Within DFT (LDA), substitutional Sb on the Bi site (SbBi) in orthorhombic Cs$_{2}$AuBi (space group Cmcm, #63) (sublattice concentration 1/8) (remark: doubtful: it includes the strain energy of another functional's geometry) is found to have a substitution energy of -0.30 eV. Within DFT-HSE06, the (001) facet of monoclinic Ca$_{2}$BiF (space group P2$_{1}$/c, #14) (film thickness 10.3 Å) is found to have an ionization potential of 4.38 eV. A neutral Sb-on-P antisite in In5GaP4Sb2 (space group C222) (24-atom cell, from the pure elements) was studied in DFT (LDA) (remark: doubtful: it includes the strain energy of another functional's geometry), where its defect formation energy equals 0.18 eV. tetragonal Ta$_{2}$MoGa$_{2}$ (space group P4/mbm, #127) was studied in SG4, where its volume equals 15.8 Å³ per atom. Within DFT-r2SCAN, the (001) facet of monoclinic Hf$_{2}$Ti$_{2}$N$_{3}$ (space group C2/m, #12) (film thickness 15.2 Å) is found to have a surface energy of 2.17 J/m². The (100) facet of monoclinic Hf$_{6}$CN$_{5}$ (space group C2/m, #12) (film thickness 13.5 Å) was studied in DFT-r2SCAN (remark: doubtful: it includes the strain energy of another functional's geometry), where its surface energy equals 1.52 J/m². Within DFT-PBEsol, neutral antisite Cr on the Sn sublattice (CrSn) in tetragonal CrPd$_{6}$Sn (space group P4/mmm, #123) (supercell size: 32 atoms) is found to have a density of states within about 0.4 eV of the Fermi level of 1.025 states/eV per atom, a spin polarisation near the Fermi level of 48.14 %, a net spin moment of the cell of 13.93 μB and a largest spin moment on one atom of 3.084 μB. The (0001) facet of rhombohedral PtNi$_{2}$Cu$_{3}$ (space group R$\bar{3}$m, #166) (film thickness 12.5 Å) was studied in DFT-r2SCAN, where its surface energy equals 1.50 J/m². The (0001) facet of hexagonal VSn$_{2}$ (space group P6$_{4}$22, #181) (film thickness 4.9 Å) was studied in DFT (LDA), where its calculated band gap equals 0.00 eV. A 2D slab of trigonal zinc indium selenide (space group P3m1, #156) (2 ML) was studied in rVV10 (remark: doubtful: the k-mesh, or the interpolation on it, may be too coarse), where its work function equals 6.57 eV. Within DFT-HSE06, P substituting for Se (site 2 of 3) in Cd7Se6Te (space group I-4m2) (1 in 12) (remark: doubtful: a missing or small moment may come from starting with too little spin, or none) is found to have a net spin moment of the cell of 0.000 μB and a largest spin moment on one atom of 0.000 μB. Within PET-OMat-S (machine-learned potential), the (100) facet of orthorhombic Ag$_{3}$AsSe$_{4}$ (space group Pmn2$_{1}$, #31) (film thickness 8.0 Å) is found to have a surface energy of 0.13 J/m².